According to DFT (PBE), Pb2ZrTiO6 (PZT 50/50) (P4mm) has a volumetric mass density of 7.560 g/cm3, an average nearest-neighbor distance of 2.047 Å, a cell length a of 5.672 Å, a c-axis length of 4.434 Å and a closest interatomic contact involving lead of 2.534 Å.